Simulation summary

compound, symmetry, case, functional, remark, result
Si, Fd-3m, "interstitial Au at the extrinsic stacking fault on (111), charge +1, relative to its lowest site in the bulk", r²SCAN (VASP), not checked against measurements, "segregation energy at a site with 6 silicon neighbours, 0.0 Å from the fault centre -0.059 eV; segregation energy at a site with 10 silicon neighbours, 0.3 Å from the fault centre 0.123 eV; segregation energy at a site with 6 silicon neighbours, 1.7 Å from the fault centre -0.153 eV; site energy ΔE for 6-fold Si coordination, 3.1 Å from the central plane of the planar defect (lower of 2 different values) -0.031 eV; higher of 2 distinct segregation energies at 3.1 Å from the fault centre with 6 silicon neighbours 0.065 eV; segregation energy at a site with 6 silicon neighbours, 4.6 Å from the fault centre -0.147 eV"
cadmium(II) selenide, P63mc, "Ca substituting for Cd at the I2 intrinsic stacking fault on (0001), q = 0, with respect to the same defect in the bulk", r²SCAN (VASP), not checked against measurements, site energy at 0.4 Å from the fault center toward the cation face (cubic stacking) 0.035 eV; site energy E_site in cubic (ABC) stacking at a distance of 3.1 Å from the central plane of the fault in the anion-face direction 0.016 eV; site energy at 4.0 Å from the fault center toward the cation face (hexagonal stacking) 0.022 eV; site energy at 11.1 Å from the fault center toward the cation face (hexagonal stacking) 0.000 eV
indium monoarsenide, F-43m, "Li interstitial at the (111) ISF, charge q = +1, vs. its ground-state bulk site on the polar fault's lower-energy side", PBEsol on rescaled r²SCAN geometries (VASP), not checked against measurements; uncertain by about 0.005 eV from the potential step across the fault, defect site energy at a distance of 2.1 Å from the central plane of the fault in the cation-face direction (coordination: 3 As) 0.120 eV; defect site energy at a distance of 5.8 Å from the central plane of the fault in the cation-face direction (coordination: 4 As) -0.002 eV
Al3Sc, Pm-3m, "Si on Sc's site at the coherent twin boundary on (111), a mirror twin, relative to its site in the bulk", PBEsol on rescaled r²SCAN geometries (VASP), not checked against measurements; the reference site may not be converged, "segregation energy at a site with 12 aluminum neighbours, 0.0 Å from the fault centre -0.152 eV; segregation energy at a site with 12 aluminum neighbours, 2.3 Å from the fault centre -0.164 eV"